First-principles data

Q: What does HISS give for a near-interface O vacancy with 2 N substituted for 2 O beside it, for amorphous SiO2 on amorphous InGaZnO4 (0.8 Å into the amorphous InGaZnO4 from interface 1) (remark: one site in one model; shallow levels aren't counted; involves a charge at which two N have bonded as N2 or its anion; includes a wider rearrangement of the stack; its depth differs with its charge)?
A: The q(EF = E_VBM), a-InGaZnO4 is 6 e.